{"compound": "the second transition state in the aqueous cleavage of the Zn-O bond of Zn(OH)(H2O)2-OGa(OH)2(H2O) (a cluster model of an oxide of In, Ga, Zn or Sn, such as IGZO or ITO) by HF2⁻", "system": "3 further explicit waters, etchant at 1 mol/L, a path on which the metal first binds the new group; at this point: Zn-F forms", "method": "B3LYP-D4/C-PCM", "angle between the forming bond and the bond to the leaving group [degrees]": 69}